Q: What does HSE06 hybrid DFT give for Ga at a substitutional site complexed with B at a substitutional site in Si (charge -1, spin 1/2, about C3v symmetry, nucleus: Si with 4 Si at 2.36 Å, 6.47 Å from the atom with the most spin, mean of 3 alike) (remark: probably depends on the cell's size; the isotropic part lacks core polarization)?
A: The ²⁹Si HFC A_xx (principal value of smallest magnitude) is -0.68 MHz, the median-magnitude eigenvalue of A(²⁹Si) is -0.70 MHz and the largest-magnitude principal value of the ²⁹Si hyperfine tensor is -5.88 MHz.